Computed values

Q: What does HSE06 give for missing O atom near the interface of amorphous Al2O3 with amorphous InGa3Zn2O8 (1.1 Å deep in the a-InGa3Zn2O8 layer measured from interface 1, bonded to 2 Ga and 1 In) (remark: one site in one model; shallow levels aren't counted; a lower structure may be missing)?
A: The stable charge across the gap of amorphous InGa3Zn2O8 is 2 e.

Q: What does r2SCAN give for missing O atom near the interface of amorphous HfO2 with amorphous InGa3Zn2O8 (5.8 Å from interface 1 in a-HfO2, coordinated by 4 Hf) (remark: one site in one model; shallow levels aren't counted; a lower structure may be missing)?
A: The stable charge across the gap of amorphous InGa3Zn2O8 is 2 e.